First-principles data

(0001)-oriented wurtzite-type Al₀.₆₇Sc₀.₃₃N between Re(0001) electrodes at zero bias, film thickness 8 cation layers, ordered zigzag chains of the minor cation, hcp Re constrained to the film's in-plane lattice, abrupt junctions, one domain
functional: r²SCAN+rVV10
remark: not checked against measurements
normal component of the electric field within the film (negative if directed against the polarisation): 0.6 MV/cm

single hydrogen atom at an oxygen vacancy site in amorphous In-Ga-Zn oxide, cation ratio In:Ga:Zn = 2:1:3, mean over sites, EF = E_CBM, vs. ½O₂ and ½H₂
functional: r²SCAN
remark: a learned potential made the glass; not checked against measurements
energy of formation for charge state +1: 2.88 eV

low-density a-InGaZnO₄ (ρ = 5.24 g/cm³), O atom (bonded to 2 In and 2 Zn at 2.03 to 2.16 Å), defect-free, melt-quenched sample 2
functional: r²SCAN with semicore states
remark: such values missed their lab check; a learned potential made the glass; the sign means little, as η is near 1
¹⁷O NMR quadrupolar coupling parameter C_Q: 2.22 MHz

a Se vacancy with added H near the interface of amorphous HfO2 on monolayer WSe2, 1.6 Å into the monolayer WSe2 from interface 1
functional: HSE06+D3(BJ)
remark: one site in one model; this method missed its lab check
A_iso(183W) of the atom with the highest spin population, q = -2: -43.1 MHz

diamond-cubic germanium, vacancy-oxygen pair (Vac_Ge–Oᵢ), at the measured lattice, charge -1, spin 1/2, about Cs symmetry, nucleus: Ge with 4 Ge at 2.45 to 2.49 Å, 7.51 Å from the atom with the most spin
functional: DD-PBE0 on HSE06 geometries
remark: probably depends on the cell's size; sensitive to the k-mesh
spin density integrated over the atom's Voronoi cell: 0.024 electrons

CH₂O₂(aq) ⇌ H⁺(aq) + CHO₂⁻(aq), ligand, in any protonation state: formate
functional: ωB97M-V/SMD//B3LYP-D4 with 12 explicit outer waters plus a DLPNO-CCSD(T) correction found without them
remark: the method's mean absolute error on like measurements is 1.0 log units
pK_a at 25 °C: 3.1

CH3CH2OH adsorbed on Ru(0001) precovered with 1.9 (Cp) per nm², 1.59 nm² cell
functional: r²SCAN+rVV10//rev-vdW-DF2
remark: the same calculation in rev-vdW-DF2 missed its lab check on clean surfaces; the clean surface's cell may differ in width
ΔE_ads relative to the clean surface (positive = weaker adsorption): 0.17 eV

S substituting for Co at the coincidence interface of Si-terminated CoSi2(111) with two sheets of graphene, area per solute 1.10 nm², commensurate at 3:7 surface cells, twist angle of 10.9°, in-plane strains of 0.1% and 0.1% in the graphene
functional: RPBE+D4
remark: not checked against measurements; an idealized interface, with no sites tried inside the graphene; the solute relaxes over 1 Å off that site
E_seg at the most stable segregation site, relative to a substitutional site in bulk CoSi₂ (negative if bound): -2.10 eV

gaseous ScCl3
functional: PBE0-D3(BJ)
total dipole moment: 0.01 D
E_HOMO: -9.26 eV
calculated HOMO–LUMO energy gap: 6.06 eV
zero-point energy: 9.4 kJ mol⁻¹
standard molar entropy at 298 K: 330 J/(mol K)

amorphous TiO2 with 4.1 OH per nm², reaction O-H* + Hf(NMe2)4 → O-Hf(NMe2)3* + HNMe2 (Hf(NMe2)4 = tetrakis(dimethylamido)hafnium) at a full inhibitor layer of aniline (bound by aniline + OH* → C6H6N* + H2O; 2.7 per nm²), less one molecule per cell,, 1.46 nm² cell
functional: HSE06-D3(BJ)//r²SCAN+rVV10
remark: not checked against measurements; from a constrained structure, not a true saddle; one patch of a glass that a learned potential made
saddle-point energy relative to the isolated reactants: -1.69 eV
activation barrier relative to the adsorbed state: 0.60 eV
ΔE‡ shift of the TS level by the inhibitor (inhibited − uninhibited, best site on each): 0.63 eV

Ir(111)-(2×2)-O (θ = 1/4, fcc sites), surface O atom (bonded to 3 Ir, and to Si of the adsorbate; 0.2 Å above the adsorbate-free surface's top heavy atom) beside reacted SiMe3Cl (split into C3H9Si (on O) and Cl (on Ir)), surface coverage 0.98 nm⁻²
functional: PBEsol ΔSCF on r²SCAN+rVV10 geometries
remark: its lab check passed, but had no case like this; other products may be lower
O 1s core-level binding energy (CLBE, Fermi-level reference, aligned to one measured peak): 530.85 eV

Ni/Si-terminated NiSi(111) with one Si atom 0.3 Å below the surface replaced by C, b < a < c setting
functional: rev-vdW-DF2
vertical position of C above the clean surface's outermost atoms: -0.64 Å
distance of C from the ideal lattice position: 0.48 Å
closest carbon–nickel contact distance: 1.87 Å
QTAIM charge of C: -0.60 e
largest shift in a host atom's position: 0.66 Å